DFT results

Ba3Sc2O5F2 (space group I4/mmm) / r²SCAN / Sc–O nearest-neighbor distance: 2.00 Å / Sc–F nearest-neighbor distance: 2.43 Å / Ba–O nearest-neighbor distance: 2.65 Å
Rb2NaMoF6 (space group Fm-3m) / r²SCAN+U / Mo–F nearest-neighbor distance: 2.06 Å / Na–F nearest-neighbor distance: 2.25 Å / Rb–F nearest-neighbor distance: 3.05 Å
AgCr4SnSe8 (space group F-43m) / r²SCAN / Cr–Se nearest-neighbor distance: 2.52 Å / Ag–Se nearest-neighbor distance: 2.61 Å / Sn–Se nearest-neighbor distance: 2.66 Å
KCuSe (space group No. 194) / r²SCAN / Cu–Se nearest-neighbor distance: 2.40 Å / K–Cu nearest-neighbor distance: 3.40 Å
hafnium disulfide (HfS2) (space group No. 166) / r²SCAN+rVV10 / Hf–S nearest-neighbor distance: 2.54 Å
Pt2SnS6 (space group No. 12) / r²SCAN+rVV10 / Pt–S nearest-neighbor distance: 2.38 Å / Sn–S nearest-neighbor distance: 2.56 Å
CaFe2Sb2(PO4)6 (space group No. 148) / r²SCAN+U / P–O nearest-neighbor distance: 1.50 Å / Fe–O nearest-neighbor distance: 1.94 Å / Sb–O nearest-neighbor distance: 1.95 Å / Ca–O nearest-neighbor distance: 2.43 Å
GaCrTeO6 (space group No. 102) / r²SCAN+U / Te–O nearest-neighbor distance: 1.93 Å / Ga–O nearest-neighbor distance: 1.96 Å / Cr–O nearest-neighbor distance: 1.98 Å
thallium(I) phosphate (Tl3PO4) (space group No. 173) / r²SCAN / P–O nearest-neighbor distance: 1.54 Å / Tl–O nearest-neighbor distance: 2.52 Å
CuAuF6 (space group R-3) / r²SCAN / Cu–F nearest-neighbor distance: 1.91 Å / Au–F nearest-neighbor distance: 2.05 Å
Sr3Fe2RuO9 (space group No. 164) / r²SCAN+U / Fe–O nearest-neighbor distance: 1.93 Å / Ru–O nearest-neighbor distance: 1.94 Å / Sr–O nearest-neighbor distance: 2.74 Å
silver titanate (Ag2TiO3) (space group No. 15) / r²SCAN / Ti–O nearest-neighbor distance: 1.83 Å / Ag–O nearest-neighbor distance: 2.08 Å
VAu2 (space group No. 71) / r²SCAN / V–Au nearest-neighbor distance: 2.80 Å
MgCdSn2As4 (space group No. 82) / r²SCAN+rVV10 / Mg–As nearest-neighbor distance: 2.61 Å / Sn–As nearest-neighbor distance: 2.61 Å / Cd–As nearest-neighbor distance: 2.65 Å
costibite cobalt antimony sulfide (space group No. 31) / r²SCAN / Co–S nearest-neighbor distance: 2.29 Å / Co–Sb nearest-neighbor distance: 2.47 Å
CaYRh2Zn (space group Imm2) / r²SCAN / Rh–Zn nearest-neighbor distance: 2.55 Å / Ca–Rh nearest-neighbor distance: 2.90 Å / Y–Rh nearest-neighbor distance: 2.95 Å
CuRh(SO4)2 (space group No. 12) / r²SCAN / S–O nearest-neighbor distance: 1.45 Å / Cu–O nearest-neighbor distance: 1.96 Å / Rh–O nearest-neighbor distance: 2.04 Å
InVO(PO4) (space group No. 2) / r²SCAN+U / P–O nearest-neighbor distance: 1.53 Å / V–O nearest-neighbor distance: 1.95 Å / In–O nearest-neighbor distance: 2.23 Å
YbCrTeO6 (space group P-31c) / r²SCAN+U / Te–O nearest-neighbor distance: 1.93 Å / Cr–O nearest-neighbor distance: 1.98 Å / Yb–O nearest-neighbor distance: 2.27 Å
CsAuAs (space group No. 64) / r²SCAN+rVV10 / Au–As nearest-neighbor distance: 2.48 Å / Cs–As nearest-neighbor distance: 3.51 Å
BaSn(AsO4)2 (space group No. 12) / r²SCAN / As–O nearest-neighbor distance: 1.66 Å / Sn–O nearest-neighbor distance: 2.01 Å / Ba–O nearest-neighbor distance: 2.76 Å
Zr5ZnSn3 (space group No. 193) / r²SCAN / Zr–Zn nearest-neighbor distance: 2.74 Å / shortest Zr–Zr distance: 2.94 Å / Zr–Sn nearest-neighbor distance: 2.96 Å
SbAsO4 (space group P21/m) / r²SCAN+rVV10 / As–O nearest-neighbor distance: 1.67 Å / Sb–O nearest-neighbor distance: 2.00 Å
Ca2MgPN (space group No. 123) / r²SCAN / Mg–N nearest-neighbor distance: 2.06 Å / Ca–N nearest-neighbor distance: 2.38 Å / Ca–P nearest-neighbor distance: 3.15 Å